Computed values

transition-state theory on HSE06-D3(BJ)//r2SCAN+rVV10 predicts that the reaction [C4H9S]* + MoCl5 → Cl* + [C4H9S]MoCl4 at a full inhibitor layer of butanethiol (bound by BuSH + NH2* → C4H9S* + NH3; 3.4 per nm²), less one molecule per cell, on Si(100)-2×1 fully covered by H–Si–Si–NH2 dimers with the same orientation along the row (1.18 nm² periodic slab, gas held at 10 Pa) (remark: not checked against measurements; an unconfirmed saddle; its electronic state is in doubt; with estimated vibrations) has a log10(r_net / s⁻¹) per site at 250 °C, competing reactions neglected of 0.3, a log10(r_net / s⁻¹) per site at 400 °C, competing reactions neglected of 0.1 and a log10(r_net / s⁻¹) per site at 550 °C, competing reactions neglected of 0.0.
transition-state theory on optB88-vdW//r2SCAN+rVV10 predicts that the reaction Mo(CO)6 → Mo(CO)5* + CO on TiN(111), with a full layer of NH in the places of the next N (0.93 nm² cell, gas at 10 Pa) (remark: not checked against measurements) has an E_a for desorption of the gaseous product (Arrhenius, 250 °C) of 0.17 eV and a log10(k_des/s⁻¹) of the gaseous product at 250 °C of 12.0.
transition-state theory on rev-vdW-DF2//r2SCAN+rVV10 predicts that bis(ethylcyclopentadienyl)ruthenium adsorbed on a full inhibitor layer of (dimethylamino)trimethylsilane (bound by SiMe3(NMe2) + H* → SiC3H9* + C2H7N; 3.1 per nm²) on hydroxylated monoclinic HfO2(-111), with 2.3 terminal OH and 2.3 bridging OH per nm² (1.31 nm² cell) (remark: not checked against measurements; crowded by its periodic images; with estimated vibrations) has a log10 of the rate constant for non-dissociative desorption in s⁻¹ at 150 °C of 12.8.
transition-state theory on rev-vdW-DF2//r2SCAN+rVV10 predicts that the reaction O-H* + Mo(PhEt)2 → O-Mo(PhEt)(PhEt·H)* (Mo(PhEt)2 = bis(ethylbenzene)molybdenum) on (101) surface of α-cristobalite SiO2 with 4.9 single Si-OH groups per nm² (1.63 nm² periodic slab, gas held at 10 Pa) (remark: this method missed its lab check on sticking probabilities; a lower path may exist; the product can fall back, so it assumes a further step that takes 1 s) has a log10(r_net / s⁻¹) per site at 150 °C, competing reactions neglected of -10.9, a log10(r_net / s⁻¹) per site at 250 °C, competing reactions neglected of -11.8, a log10(r_net / s⁻¹) per site at 350 °C, competing reactions neglected of -12.4 and a log10(r_net / s⁻¹) per site at 450 °C, competing reactions neglected of -12.8.
r2SCAN+rVV10 gives the reaction HfCl4 → HfCl3* + Cl* at a full inhibitor layer of 1-hexene (bound by BuCHCH2 → C6H11* + ½ H2; 4.4 per nm²), less one molecule per cell, on bare Ru(0001) (1.57 nm² cell) (remark: not checked against measurements; the inhibitors move aside, over an unknown barrier; the top may be a constrained point on the way into the layer) an apparent activation energy relative to the separated reactants of -0.27 eV and an inhibitor-induced shift in transition-state energy (inhibited minus uninhibited surface, each at its best site) of 2.55 eV.
optB88-vdW//r2SCAN+rVV10 predicts that the reaction C8H18O3P* + H2O → OctPO3H2 + OH* at a full inhibitor layer of octylphosphonic acid (bound by OctPO3H2 → PC8H18O3* + ½ H2; 5.4 per nm²) on bare tungsten(110) (cell footprint 1.48 nm²) (remark: r2SCAN+rVV10 missed its lab check on layers' densities and losses) has an activation barrier relative to the adsorbed state of 0.50 eV, an apparent activation energy relative to the separated reactants of 0.06 eV, a reaction energy to the adsorbed products, relative to the separated reactants of -0.05 eV, an energy of the separated products relative to the separated reactants of 2.57 eV and an energy of desorption of the volatile product of 2.62 eV.
transition-state theory on optB88-vdW//r2SCAN+rVV10 predicts that tricarbonyl(trimethylenemethane)ruthenium adsorbed on bare copper(110) (1.08 nm² periodic slab, gas held at 10 Pa) (remark: not checked against measurements; the adsorbed molecule has a nearly broken bond) has a log10(equilibrium coverage) of the molecularly adsorbed species at 250 °C, as a fraction of sites and with reactions neglected of 0.0.
rev-vdW-DF2//r2SCAN+rVV10 gives the reaction Ru(EtCp)(NC4H4) → Ru(EtCp)* + NC4H4* (Ru(EtCp)(NC4H4) = (ethylcyclopentadienyl)(pyrrolyl)ruthenium) on bare platinum(111) (cell footprint 1.07 nm²) (remark: r2SCAN+rVV10 missed its lab check on barriers; a lower, reacted state exists; its electronic state is in doubt) an activation barrier relative to the adsorbed state of 0.67 eV.
rev-vdW-DF2//r2SCAN+rVV10 predicts that tetrakis(dimethylamido)hafnium adsorbed on bare cubic TaN(100), distorted (cell footprint 1.54 nm²) (remark: not checked against measurements; a structure isn't fully relaxed; includes a rearrangement of the surface; its electronic state is in doubt; the ideal slab's distortion is peculiar to this cell) has a molecular adsorption energy, E(surface + molecule) − E(surface) − E(molecule) of -3.40 eV.
transition-state theory on ωB97M-V//r2SCAN+rVV10 (no better than guessing on published processes) gives the initial uptake of tricarbonyl(2,3-dimethylbutadiene)ruthenium with no inhibitor on Si0.5Ge0.5(100)-(2×1), with one H on each dimer atom versus methylated amorphous SiO2 (a model of SiOCH), with 2.8 Si-CH3 and 1.4 OH per nm² (precursor at 10 Pa) (remark: r2SCAN+rVV10 missed its lab check on sticking probabilities; first steps on ideal surfaces, not a film's selectivity; one patch of a glass that a learned potential made; the slab may have a lower form; this approach missed its lab check on selectivity; uptake on H-terminated SiGe may be too low; uptake on SiOCH may be too low) a log₁₀ of the ratio of uptake rates, H-terminated SiGe to SiOCH, at 150 °C of -3.5.
HSE06-D3(BJ)//r2SCAN+rVV10 predicts that the reaction Mo(C6H6)(C6H5)* + H2 → Mo(C6H5)(H2)* + C6H6 (with the co-reactant's H-H bond parted) on Cu2O(100) with 5.6 bridging OH per nm² (a model of copper's native oxide), carrying the product of Mo(C6H6)2 → C12H11Mo* + H* (by C-H scission) (cell footprint 1.43 nm²) (remark: not checked against measurements; a higher saddle may lie on the way; a lower path may exist; an approximate top, which may be no true saddle; an unconfirmed saddle; the precursor's own reaction is doubtful) has an activation barrier relative to the adsorbed state of 1.40 eV and an apparent activation energy relative to the separated reactants of 1.27 eV.
transition-state theory on optB88-vdW//r2SCAN+rVV10 predicts that the reaction MoO2Cl2 → MoOCl2* + O* at a full inhibitor layer of hexanethiol (bound by HexSH → C6H13S* + ½ H2; 5.9 per nm²), less one molecule per cell, on bare molybdenum(110) (1.54 nm² periodic slab, gas held at 10 Pa) (remark: not checked against measurements; from a constrained structure, not a true saddle; the adsorbed precursor is ionized, so this holds only at about one per cell; the inhibitors move aside, over an unknown barrier; the reference layer relaxed to a lower form; the top may be a constrained point on the way into the layer; with estimated vibrations) has an Arrhenius activation energy E_a with the adsorbed state as initial state, T = 400 °C of 0.57 eV and a log10 k_fwd (k_fwd in s⁻¹, adsorbed reactant) at 400 °C of 7.9.
r2SCAN+rVV10 predicts that the reaction [C6H6N]* + GaCl3 → Cl* + [C6H6N]GaCl2 at a full inhibitor layer of aniline (bound by aniline + OH* → C6H6N* + H2O; 4.5 per nm²), less one molecule per cell, on amorphous Al2O3 film surface with an areal OH density of 7.2/nm² (cell footprint 1.11 nm²) (remark: not checked against measurements; from a constrained structure, not a true saddle; one patch of a glass that a learned potential made; the slab has a lower form) has an apparent activation energy relative to the separated reactants of -0.36 eV and an activation barrier relative to the adsorbed state of 0.91 eV.
transition-state theory on r2SCAN+rVV10 gives the reaction Ru(EtCp)2 → C14H17Ru* + H* (by C-H scission; Ru(EtCp)2 = bis(ethylcyclopentadienyl)ruthenium) at a full inhibitor layer of (dimethylamino)trimethylsilane (bound by SiMe3(NMe2) + H* → SiC3H9* + C2H7N; 2.5 per nm²) on disordered RuO2 layer on Ru(0001), with 3.8 OH per nm² (a model of ruthenium's native oxide) (1.57 nm² periodic slab, gas held at 10 Pa) (remark: not checked against measurements; from a constrained structure, not a true saddle; one patch of a glass that a learned potential made; with estimated vibrations) a log10 of the prefactor of the reaction from the adsorbed state in s⁻¹ at 250 °C of 13.5, a log10 k_fwd (k_fwd in s⁻¹, adsorbed reactant) at 250 °C of -9.2 and a log10 of the one-way (forward) rate per site in s⁻¹ at 250 °C, with no reverse reaction of -17.5.
transition-state theory on r2SCAN+rVV10 predicts that the reaction [C4H10O3P]* + Ru(tmm)(CO)3 → [C4H10O3P]Ru(tmm)(CO)2* + CO (Ru(tmm)(CO)3 = tricarbonyl(trimethylenemethane)ruthenium) at a full inhibitor layer of butylphosphonic acid (bound by BuPO3H2 + OH* → PC4H10O3* + H2O; 4.7 per nm²) on amorphous Ta2O5 with 4.7 OH per nm² (1.27 nm² cell, gas at 10 Pa) (remark: not checked against measurements; a higher saddle may lie on the way; from a constrained structure, not a true saddle; one patch of a glass that a learned potential made; the separated products may be too high; the slab has a lower form; with estimated vibrations) has a log10(r_net / s⁻¹) per site at 150 °C, competing reactions neglected of -28.5, a log10(r_net / s⁻¹) per site at 250 °C, competing reactions neglected of -23.2 and a log10(r_net / s⁻¹) per site at 350 °C, competing reactions neglected of -19.6.